First-principles data

Formula & System & Theory & Remark & B 1s binding energy shift relative to B bonded to 3 Cl in gas-phase BCl$_3$ [eV] \\
\hline
α-cristobalite SiO$_2$(101) with OSiMe3 and OH coverages of 2.4 and 2.4 nm⁻² & B atom (in BCl2; bonded to 2 Cl, and to C of the surface) of reacted BCl3 (split into CH3BCl2 (with CH3 from the slab, with no bond to the surface) and Cl (on Si)), at a coverage of 0.61/nm² & HSE06 ΔSCF on r2SCAN+rVV10 geometries & not checked against measurements; one of several forms of this termination; other products may be lower; less sure, as electrons probably drifted into a level that the hole pulls down & -2.65 \\